First-principles data

When Sr2SiN2F2 (P-3m1) is calculated with RPA@r2SCAN, the ΔE_f is -2.10 eV per atom. We ran r2SCAN+rVV10 on CaPPd2Sb (I4mm) and found that its D(E) averaged from about 0.2 eV below to about 0.2 eV above E_F is 0.356 states/eV per atom.